When the recoil ejection of SiF from the surface of clean Si(100)-p(2×2) buckled-dimer surface after addition of 5.1 F atoms per nm² (single trajectory, recoil energy 8.243 eV, whole SiF group kicked along the outward surface normal, 3 Si–Si bonds to the surface, group's Si atom 1.51 Å below the topmost atom, 1.18 nm² cell, 0 K) is calculated with r²SCAN molecular dynamics, the maximum retarding force on the recoiling SiF fragment is 4.56 eV/Å, the outward normal displacement Δz of SiF at the force maximum is 1.10 Å, the emission angle θ with respect to the surface normal as the SiF comes clear is 38 deg, the lateral kinetic energy of SiF as it clears the surface is 0.27 eV, the internal (rotational + vibrational) kinetic energy of the ejected SiF as it comes clear is 0.06 eV and the total kinetic energy of the slab atoms at the moment the SiF comes clear is 0.72 eV.